DFT results

an isolated neutral Os–Hg atom pair (lowest electronic state found) was studied in scalar-relativistic r2SCAN, where its energy of the next electron configuration found above the lowest at 0.45 Å separation equals 0.95 eV, its energy of the next electron configuration found above the lowest at 0.6 Å separation equals 0.35 eV, its energy of the next electron configuration found above the lowest at 0.7 Å separation equals 0.12 eV, its energy of the next electron configuration found above the lowest at 0.8 Å separation equals 0.18 eV, its energy of the next electron configuration found above the lowest at 0.9 Å separation equals 0.58 eV and its energy of the next electron configuration found above the lowest at 1 Å separation equals 0.12 eV.